According to PBE+D3(BJ), a 2D sheet of TaS₂ (bilayer, 0° twist, S atop Ta) has a mean density of states in a window of roughly ±0.2 eV centred on E_F of 0.734 states/eV per atom and a bilayer E_bind per unit area of 0.521 J/m².
At the PBE+D3(BJ) level, a 2D sheet of NbS₂ (bilayer, 180° twist, S on top of Nb) shows a mean density of states in a window of roughly ±0.2 eV centred on E_F of 0.852 states/eV per atom and a bilayer E_bind per unit area of 0.509 J/m².
According to PBE+D3(BJ), a 2D sheet of ZrSeTe (bilayer, parallel stacking, Se over Se) has a mean density of states in a window of roughly ±0.2 eV centred on E_F of 0.254 states/eV per atom and a bilayer E_bind per unit area of 0.470 J/m².
At the PBE+D3(BJ) level, a 2D sheet of VSSe (bilayer, 0° twist, Se atop V) shows a mean density of states in a window of roughly ±0.2 eV centred on E_F of 0.582 states/eV per atom, a spin polarisation near the Fermi level of -0.52 % and a largest single-site spin moment (m_max) of 0.571 Bohr magnetons.
According to optB88-vdW, a 2D sheet of TiSe₂ (bilayer, parallel stacking, Se above subsurface Se) has a mean density of states in a window of roughly ±0.2 eV centred on E_F of 0.282 states/eV per atom.
According to PBE+D3(BJ), a sheet of TaSSe has a mean density of states in a window of roughly ±0.2 eV centred on E_F of 0.796 states/eV per atom.
At the DFT-LDA level, a 2D sheet of NbSeTe shows a mean density of states in a window of roughly ±0.2 eV centred on E_F of 1.038 states/eV per atom.
According to PBE+D3(BJ), a 2D sheet of HfSTe (bilayer, 180° twist, Te on top of S) has a mean density of states in a window of roughly ±0.2 eV centred on E_F of 0.217 states/eV per atom and a bilayer E_bind per unit area of 0.280 J/m².